When the (1 1 0) surface plane of BNbO4 [F-43m, #216] (t_film = 13.4 Å) is calculated with LDA, the conduction band minimum below the vacuum level is 5.2 eV. We ran HSE06 on the (10-10) surface plane of Sc3RuAl3Sn2 [P-62m, #189] (t_film = 12.0 Å) (remark: doubtful: it includes the strain energy of another functional's geometry) and found that its surface formation energy is 1.2 J/m². We ran PBEsol on Hf substituting for Ta in TaB [Cmcm] (1 in 14) and found that its substitutional energy is 0.0 eV. We ran PBEsol on the (1 1 0) surface plane of In3Se2S2 [C2/m, #12] (t_film = 14.8 Å) and found that its ionisation energy is 5.2 eV.